{"compound": "RaHg2Po3", "space_group": "Cmcm, No. 63", "method": "r2SCAN+D4", "mean atomic volume [Å3/atom]": 36}
{"compound": "TiNbSi2Te2", "space_group": "P4mm, No. 99", "system": "spin-orbit: if heavy", "method": "the Boltzmann equation for a metal (on r2SCAN's electron-phonon coupling, with PBEsol's spin-orbit correction)", "intrinsic (phonon-limited) resistivity ρ_e-ph at T = 300 K (r²SCAN plus SOC correction, if any) [μΩ-cm]": 31.69, "phonon-limited resistivity at 300 K along the most conductive direction (r2SCAN, with any spin-orbit correction) [μΩ-cm]": 21.72, "r2SCAN electrical resistivity anisotropy ratio (max/min, including any SOC correction)": 17.66, "r2SCAN electron mean free path at 300 K, including any spin-orbit correction [nm]": 7.9, "r2SCAN Drude scattering time τ of electrons at 300 K, including any SOC correction [fs]": 16.9, "r2SCAN resistivity of a square wire of width 8 nm at 300 K, including any spin-orbit correction [μΩ-cm]": 39.0}
{"compound": "Ni4SiB", "space_group": "P-6, No. 174", "method": "r2SCAN meta-GGA", "compression modulus [GPa]": 235}
{"compound": "Ba3MgTe2S3", "space_group": "P63/m", "system": "(10-10) surface", "method": "r2SCAN+rVV10", "ionisation energy [eV]": 3.8}
{"compound": "β-gallium oxide", "method": "HSE06 hybrid DFT", "a-axis lattice thermal conductivity at 300 K (BTE, HSE06) [W/m-K]": 12.56, "b-axis lattice thermal conductivity at 300 K (HSE06, phonon BTE) [W/m-K]": 20.67, "c-axis lattice thermal conductivity at 300 K from the Boltzmann transport equation with HSE06 [W/m-K]": 15.57, "phonon mean free path at 50% cumulative lattice thermal conductivity at 300 K (BTE, HSE06) [nm]": 67.4, "HSE06-BTE average κ_lat at 300 K with no isotope scattering [W/m-K]": 16.49, "Γ_4ph/Γ_total of heat-carrying modes (300 K, BTE, HSE06) [%]": 5.7, "lab value": "thermal conductivity = 21 W/(m K) (β)"}
{"compound": "Ti6AuIn", "space_group": "Pm-3", "method": "r2SCAN meta-GGA", "G [GPa]": 72, "elastic modulus [GPa]": 181}
{"compound": "BiFe2SbO6", "space_group": "R3, No. 146", "method": "r2SCAN+U", "density [g cm⁻³]": 6.95, "formation energy with respect to competing phases [meV per atom]": 65}
{"compound": "barium hexatitanate", "space_group": "C2/m, No. 12", "method": "r2SCANh", "calculated energy band gap [eV]": 4.2}